Calculations on Ra₃LaO₄ (C2/m) with r2SCAN yield a bulk modulus of 72 GPa.
With r2SCAN, we obtain for La2Ni2In (Pbam) a bulk modulus of 66 GPa.
With r2SCAN, we obtain for YCoSi2 (Cmcm) a bulk modulus of 133 GPa.
Calculations on ordered Sr₀.₂Ca₀.₈O (C2/m) with r²SCAN+rVV10 yield a bulk modulus of 113 GPa.